Calculated properties

At the PBEsol+DMFT level, NiHfSi3 (P2/m) ((100) biaxial strain, ε = -1.6%) shows a calculated electronic band gap of 0.00 eV.
According to HSE, Cs3In3Sb2 (R-3m) has a calculated electronic band gap of 0.00 eV.
According to GW (G₀W₀@r2SCAN), TaScPb2O6 (Pmm2) has a calculated electronic band gap of 3.33 eV.
At the HSE level, Ta3NbO6 (P-1) (-1.2% uniaxial strain along [100]) shows a calculated electronic band gap of 0.88 eV.
According to r2SCAN+rVV10, MgCN2 (R-3m) has a calculated electronic band gap of 4.19 eV.
At the DD-RSH-CAM level, double perovskite TaLa2LiO6 (under +1.2% shear between [100] and [010]) shows a calculated electronic band gap of 6.90 eV.
According to Hartree-Fock, Cd2Ag4SiGeS8 (Pm) (+2% (001) biaxial strain, out-of-plane dimension fixed) has a calculated electronic band gap of 8.60 eV.
At the r2SCAN+D3(BJ) level, W2NbGe2Si4 (Fmm2) (-2.25% strain applied along the [010] axis) shows a calculated electronic band gap of 0.00 eV.
At the HSE12s level, SrAu2 (P6/mmm) shows a calculated electronic band gap of 0.00 eV.
According to HSE06+D3, C18H4F4N4S4 (P-1) (at a pressure of 3 GPa) has a calculated electronic band gap of 1.65 eV.
According to HSE, Sn2Au2Mg2Sr (R-3m) has a calculated electronic band gap of 0.00 eV.
At the M11 level, Zn4Mg2Se5Te (Cm) ((100) biaxial strain, ε = -1%) shows a calculated electronic band gap of 7.13 eV.